First-principles data

crystal	symmetry	case	method	remark	result
In4Al4SbAs7	R3m	-	r2SCAN+rVV10	doubtful: it includes the strain energy of another functional's geometry	formation energy per atom -0.40 eV atom⁻¹
InSnAs	F-43m	-	PET-OMat-S (machine-learned potential)	without LO-TO splitting	highest Γ-point phonon frequency 94 cm^-1
Nb2TaRh	P4/mmm	-	HSE06	without LO-TO splitting	highest Γ-point phonon frequency 224 cm^-1
Lu2RuAgC	P4/mmm	-	vdW-DF2	-	softest optical mode frequency at q = 0 (negative if unstable) 55.72 cm^-1
Al3NP2	P3m1	-	PBEsol	-	formation energy per atom -0.59 eV atom⁻¹
WTa3Se4Te4	P3m1	-	SCAN+rVV10	-	density of states N(E) averaged over approximately E_F ± 0.4 eV 0.615 states/eV per atom
Ag2Al2SSe3	C2	+3.6% uniaxial strain along [100], other dimensions held	r2SCAN	-	static k value 8.7
BaSbAsO6	P312	at 16 GPa	TPSS	-	mean atomic volume 13.2 Å3/atom